Computed values

According to DFT-r2SCAN, the Mn_Mo-O_i pair in molybdenum (Mo) [Im3̄m] (108-site cell, d_pair = 3.90 Å, 1 host neighbor in common, CN(O–Mo) = 6) has a nearest O–Mo separation of 1.94 Å.